Simulation summary

Crystal	Space group	System	Method	Remark	Result
NaReF6	Fm-3m	-	PBEsol	doubtful: the average over energy may be far from the value at the Fermi level itself, and can even change the other way	density of states within about 0.2 eV of the Fermi level 0.964 states/eV per atom
Ta2TiMoSi4	Pmm2	+1% uniaxial strain along [010], other dimensions held	r2SCAN+SOC	-	density of states within about 0.2 eV of the Fermi level 0.402 states/eV per atom; energy relative to the unstrained cell 1.708 meV/atom; uniaxial stress, positive in tension 3.497 GPa
CaFe2C2	I4/mmm	-	HSE06	-	density of states within about 0.2 eV of the Fermi level 0.246 states/eV per atom
rutile vanadium dioxide	P42/mnm	-0.75% uniaxial strain parallel to [110]	LDA	-	density of states within about 0.2 eV of the Fermi level 0.564 states/eV per atom; spin polarisation near the Fermi level 74.90 %; largest spin moment on one atom 0.956 μB
MgLa2NiIn	P4/mmm	sheared by +3% between the [110] and [001] axes	HSE06	-	density of states within about 0.2 eV of the Fermi level 0.619 states/eV per atom; energy relative to the unstrained cell 1.964 meV/atom; shear stress 0.736 GPa
Nb3CoNi2Si3	P3m1	+1% isotropic strain within the (0001) plane	PBEsol	doubtful: the average over energy may be far from the value at the Fermi level itself, and can even change the other way	density of states within about 0.2 eV of the Fermi level 0.518 states/eV per atom
Fr2CuCl5	P4/mmm	+1.5% isotropic strain within the (001) plane	MS0	-	density of states within about 0.2 eV of the Fermi level 0.353 states/eV per atom; spin polarisation near the Fermi level 68.50 %
MoPd4Ag	Pmmm	-1.2% isotropic strain within the (010) plane	optPBE-vdW	-	density of states within about 0.2 eV of the Fermi level 0.627 states/eV per atom; energy relative to the unstrained cell 3.006 meV/atom; mean in-plane stress, positive in tension -2.591 GPa
PtSn4	Ccce	-0.5% uniaxial strain along [100]	HSE06	-	density of states within about 0.2 eV of the Fermi level 0.241 states/eV per atom; energy relative to the unstrained cell 0.206 meV/atom; uniaxial stress, positive in tension -0.616 GPa
NiAlGe	F-43m	-	rSCAN	-	density of states within about 0.2 eV of the Fermi level 0.330 states/eV per atom; mean Fermi velocity 9.152 10⁵ m/s
NaSmSe2	R-3m	-	mBEEF	-	density of states within about 0.2 eV of the Fermi level 0.782 states/eV per atom; mean Fermi velocity 1.091 10⁵ m/s; spin polarisation near the Fermi level 99.98 %; largest spin moment on one atom 5.224 μB
Hf2Sn	P63/mmc	-	mTASK	-	density of states within about 0.2 eV of the Fermi level 0.340 states/eV per atom
Ca2CuRh3	R-3m	-	AM05	-	density of states within about 0.2 eV of the Fermi level 1.005 states/eV per atom
FeCu2Ga3	P4/mmm	-	r2SCAN	-	density of states within about 0.2 eV of the Fermi level 0.193 states/eV per atom; shear modulus (Hill average) 59.47 GPa; Young's modulus (Hill average) 157.0 GPa; elastic constant C11 206.3 GPa; elastic constant C12 121.8 GPa; elastic constant C13 116.2 GPa
Rh2NiCuAl4	Amm2	at 5 GPa	r2SCAN	-	density of states within about 0.2 eV of the Fermi level 0.357 states/eV per atom
Ta2MoS4Se2	P-6m2	-1.5% isotropic strain within the (0001) plane	HSE06	-	density of states within about 0.2 eV of the Fermi level 0.400 states/eV per atom